| crystal | symmetry | system | functional | remark | computed band-gap energy [eV] | experimental value |
|---|---|---|---|---|---|---|
| Sc$_2$CaHfO$_6$ | R$\bar{3}$ | at a pressure of 3 GPa | r2SCAN | - | 4.96 | - |
| Sr$_2$Cl$_2$BrI | R3m | +3.6% (0001) biaxial strain, out-of-plane dimension fixed | HSE06@PBE | - | 5.01 | - |
| antifluorite Li2S | Fm-3m | - | GW (G0W0@PBE) | - | 5.07 | - |
| α-vanadium(V) oxide | Pmmn | (100) in-plane biaxial strain of +3% | r2SCANh | - | 3.10 | unstrained V2O5 (Pmmn): band gap 2.1 eV |
| K4NiPdAs4 | C2/m | - | HSE06 | doubtful: the step to a band edge, which was taken from another method's bands, may not hold here | 1.32 | - |
| MoReS2Te2 | Pmn21 | - | LAK | - | 0.00 | - |
| ordered Ge$_{2.5}$Si$_{0.5}$N$_4$ | I$\bar{4}$ | - | HSE06@PBE | - | 3.56 | - |
| half-Heusler titanium nickel tin | - | - | HSE06 | - | 0.63 | - |